DFT results

Q: What does r²SCAN+rVV10 give for monoclinic P21/c Hf0.5Zr0.5O2 co-doped with Y (12.5%) and Nb (12.5%) on the cation sublattice (zero stress, one Hf12Zr12Y4Nb4O64 special quasirandom structure (SQS)) (remark: not checked against measurements)?
A: The shortest edge of the pseudocubic cell is 5.121 Å, the middle edge of the pseudocubic cell is 5.230 Å and the longest edge of the pseudocubic cell is 5.278 Å.

Q: What does DFT-LDA give for tin-doped o-Hf0.5Zr0.5O2 (Pbcn), dopant content 37.5% of cation sites (zero stress, one Sn12Hf10Zr10O64 special quasirandom structure (SQS)) (remark: not checked against measurements)?
A: The shortest edge of the pseudocubic cell is 4.885 Å, the middle edge of the pseudocubic cell is 5.146 Å and the longest edge of the pseudocubic cell is 5.613 Å.

Q: What does DFT-LDA give for polar orthorhombic (Pca21) HfO2 with Ca on 3.12% of the cation sites and compensating vacancies on 1.56% of the O sites (clamped to the polar phase's (111) plane at 0% biaxial strain, in its own lowest orientation, one quasi-random Hf31CaO63 cell) (remark: not checked against measurements)?
A: The shortest edge of the pseudocubic cell is 4.984 Å, the middle edge of the pseudocubic cell is 5.016 Å and the longest edge of the pseudocubic cell is 5.185 Å.

Task: estimate the DFT-LDA result for Al:Hf0.5Zr0.5O2, monoclinic P21/c, with Al on 6.25% of cation sites, compensating V_O on 1.56% and uncompensated V_O on 1.56% of O sites (zero stress, one Hf15Zr15Al2O62 special quasirandom structure (SQS)) (remark: not checked against measurements).
Answer: shortest edge of the pseudocubic cell 5.049 Å, middle edge of the pseudocubic cell 5.123 Å and longest edge of the pseudocubic cell 5.207 Å

Task: estimate the DFT (PBEsol) result for monoclinic (P21/c) ZrO2 with uncompensated vacancies on 1.56% of the O sites (clamped to the polar phase's (001) plane at 0% biaxial strain, in its own lowest orientation, Zr32O63 cell) (remark: not checked against measurements).
Answer: shortest edge of the pseudocubic cell 5.051 Å, middle edge of the pseudocubic cell 5.255 Å and longest edge of the pseudocubic cell 5.272 Å

Task: estimate the HSE06 hybrid DFT result for monoclinic (P21/c) Hf0.25Zr0.75O2 with uncompensated vacancies on 4.69% of the O sites (stress-free, one quasi-random Zr24Hf8O61 cell) (remark: not checked against measurements).
Answer: shortest edge of the pseudocubic cell 5.140 Å, middle edge of the pseudocubic cell 5.190 Å and longest edge of the pseudocubic cell 5.302 Å

Q: What does r2SCAN meta-GGA give for Mg-doped monoclinic ZrO2 (P21/c) with Mg on 3.12% of cation sites and charge-compensating vacancies on 1.56% of O sites (epitaxial constraint: polar phase (001), biaxial strain +1%, orientation of lowest energy for this phase, 1 SQS, Zr31MgO63) (remark: not checked against measurements)?
A: The shortest edge of the pseudocubic cell is 5.121 Å, the middle edge of the pseudocubic cell is 5.278 Å and the longest edge of the pseudocubic cell is 5.330 Å.

Task: estimate the DFT (PBEsol) result for antipolar Pbca-ZrO2 with 12.5% of the host cations replaced by yttrium and 12.5% by niobium (zero stress, one Zr24Y4Nb4O64 special quasirandom structure (SQS)) (remark: not checked against measurements).
Answer: shortest edge of the pseudocubic cell 5.034 Å, middle edge of the pseudocubic cell 5.088 Å and longest edge of the pseudocubic cell 5.252 Å

Task: estimate the DFT-LDA result for La-doped monoclinic HfO2 (P21/c) with La on 6.25% of cation sites and charge-compensating vacancies on 1.56% of O sites (epitaxial constraint: polar phase (001), biaxial strain -1%, orientation of lowest energy for this phase, 1 SQS, Hf30La2O63) (remark: not checked against measurements).
Answer: shortest edge of the pseudocubic cell 4.953 Å, middle edge of the pseudocubic cell 5.159 Å and longest edge of the pseudocubic cell 5.260 Å

Q: What does DFT (PBEsol) give for Gd-doped monoclinic ZrO2 (P21/c) with Gd on 6.25% of cation sites and charge-compensating vacancies on 1.56% of O sites (epitaxial constraint: polar phase (001), biaxial strain 0%, orientation of lowest energy for this phase, 1 SQS, Zr30Gd2O63) (remark: not checked against measurements)?
A: The shortest edge of the pseudocubic cell is 5.077 Å, the middle edge of the pseudocubic cell is 5.262 Å and the longest edge of the pseudocubic cell is 5.323 Å.

Task: estimate the r²SCAN+rVV10 result for tetragonal (P42/nmc) ZrO2 with Ba on 6.25% of the cation sites and compensating vacancies on 3.12% of the O sites (clamped to the polar phase's (111) plane at +2% biaxial strain, in its own lowest orientation, one quasi-random Zr30Ba2O62 cell) (remark: not checked against measurements; the tetragonal cell is distorted, and is tetragonal only on average).
Answer: shortest edge of the pseudocubic cell 5.161 Å, middle edge of the pseudocubic cell 5.177 Å and longest edge of the pseudocubic cell 5.250 Å

Q: What does r²SCAN+rVV10 give for Sc-doped polar orthorhombic ZrO2 (Pca2₁) with Sc on 6.25% of cation sites and charge-compensating vacancies on 1.56% of O sites (epitaxial constraint: polar phase (001), biaxial strain 0%, orientation of lowest energy for this phase, 1 SQS, Zr30Sc2O63) (remark: not checked against measurements)?
A: The shortest edge of the pseudocubic cell is 5.060 Å, the middle edge of the pseudocubic cell is 5.094 Å and the longest edge of the pseudocubic cell is 5.260 Å.